Computed values

Within r2SCAN, Co substituting for Al at the coincidence interface of Al-terminated θ-CuAl2(001) with O-terminated α-quartz SiO2(0001) (substituting for Al 3.4 Å from the interface plane, one solute atom per 1.08 nm², matched at 3:5 surface cells, rotated by 15°, SiO2 strained by 3.5% and -0.4%) (remark: not checked against measurements; an idealized interface, with no sites tried inside the SiO2; the partner has distorted; may depend strongly on the coverage) is found to have a solute segregation energy, referenced to a substitutional site in bulk CuAl<sub>2</sub> (negative values favour segregation) of -0.32 eV.

Ag substituting for Cu at the Σ5 (310)[001] symmetric tilt grain boundary in θ-CuAl2 (substituting for Cu on the boundary plane, one solute atom per 0.91 nm²) was studied in r2SCAN (remark: not checked against measurements), where its solute segregation energy, referenced to a substitutional site in bulk CuAl<sub>2</sub> (negative values favour segregation) equals -0.09 eV.

zinc substituting for copper at the coincidence interface of Al-terminated θ-phase CuAl<sub>2</sub>(001) with TiN(001) (solute coverage 1 atom per 0.72 nm², 1:4 coincidence cell, 0° rotation, TiN strained 0.3% and 0.3%) was studied in PBEsol (remark: not checked against measurements; an idealized interface, with no sites tried inside the TiN), where its solute segregation energy to the energetically preferred site from a substitutional site in bulk CuAl<sub>2</sub> (negative if bound) equals 0.17 eV.

Ge_Cu at the θ-CuAl<sub>2</sub>(001) (Al-terminated)/bilayer-graphene coincidence interface (1 solute per 1.08 nm², 3:20 surface-cell coincidence, twist 15°, graphene strain 3.5% and -0.4%) was studied in rev-vdW-DF2 (remark: not checked against measurements; an idealized interface, with no sites tried inside the graphene), where its solute segregation energy to the energetically preferred site from a substitutional site in bulk CuAl<sub>2</sub> (negative if bound) equals -0.37 eV.

Within r2SCAN, Mn substituting for Al at the coincidence interface of Al-terminated θ-CuAl2(001) with Ta-terminated WC-type TaN(0001) (one solute atom per 1.08 nm², matched at 3:15 surface cells, rotated by 15°, TaN strained by 0.1% and -3.7%) (remark: not checked against measurements; an idealized interface, with no sites tried inside the TaN) is found to have a solute segregation energy to the energetically preferred site from a substitutional site in bulk CuAl<sub>2</sub> (negative if bound) of -0.32 eV.